Simulation summary

[r2SCAN+D3(BJ)] TiSTe (R-3m), sheet, 1 layer: density of states within about 0.2 eV of the Fermi energy = 0.458 states/eV per atom
[HSE06] Zr4PtGa (I422): calculated energy gap = 0.00 eV
[r2SCAN+rVV10] CoCuIn2 (P6/mmm), Pb substituting for In (next to 6 Cu), 1 in 18: substitution energy E_sub = 0.77 eV
[PBEsol] FeCo4Ga5 (P4/mmm): frequency of the lowest Γ-point optical mode (negative values denote imaginary frequencies) = 82.00 cm^-1
[PBEsol] Ba5Co5O14 (P-3m1): stiffness matrix element C33 = 221.4 GPa, stiffness matrix element C44 = 39.32 GPa, highest spin magnetic moment among all atomic sites = 2.578 Bohr magnetons, Poisson's ratio (Voigt–Reuss–Hill average) = 0.307
[r2SCAN+rVV10+SOC] Rh2PtIn (I4/mmm), Ag substituting for In, 1 in 8: density of states within about 0.4 eV of the Fermi energy = 1.027 states/eV per atom
[PBEsol] ZrAgZn2 (Fm-3m): density of states within about 0.2 eV of the Fermi energy = 0.453 states/eV per atom, average electron speed at the Fermi level = 5.058 10⁵ m/s, Voigt–Reuss–Hill shear modulus = 45.60 GPa, Hill-averaged Young's modulus = 121.4 GPa, stiffness matrix element C11 = 158.6 GPa, stiffness matrix element C12 = 100.5 GPa
[HISS] (001) Ca3Cu4Ga4 surface (I-43m), 11.1 Å film (remark: doubtful: it includes the strain energy of another functional's geometry): E_surf = 1.26 J m⁻²
[PBEsol] MnFe11Pt2Pd2 (Amm2), neutral missing Fe atom (site 5 of 7), 32-atom cell: density of states within about 0.4 eV of the Fermi energy = 1.122 states/eV per atom, near-E_F spin polarization = -28.15 %, total magnetic moment per cell = 64.91 Bohr magnetons, highest spin magnetic moment among all atomic sites = 3.345 Bohr magnetons
[PBEsol+DMFT] Ba2TiFeO6 (Fm-3m), neutral missing Fe atom, 40-atom cell: largest local d moment surviving at long times in the paramagnet = 2.969 Bohr magnetons, maximum short-time (τ = 0) d-shell moment = 3.221 Bohr magnetons
[SOGGA] NiAl4 (I4/mmm), (110) surface, 5.9 Å film: calculated energy gap = 0.00 eV
[OFR2] Ba2V3O9 (P21), La dopant on a Ba site (10-fold site), 1 in 4 (remark: doubtful): calculated E_gap (HOMO-LUMO) = 0.000 eV
[PBEsol+DMFT] vanadium dioxide (VO2) (Pbca): largest local d moment surviving at long times in the paramagnet = 0.927 Bohr magnetons, maximum short-time (τ = 0) d-shell moment = 1.568 Bohr magnetons, m*/m_band = 5.248
[r2SCAN0] Sr2ZnNBi (P21/m): calculated widest DOS gap near the Fermi level E_F = 1.590 eV, calculated E_gap (HOMO-LUMO) = 1.590 eV
[HSEsol] (001) Ca3InGa surface (Cmcm), 10.5 Å film (remark: doubtful: it includes the strain energy of another functional's geometry): E_surf = 0.68 J m⁻²
[PBEsol] Pd3Au4 (Immm) (remark: without LO-TO splitting): maximum zone-center phonon frequency (no LO-TO splitting) = 188 cm^-1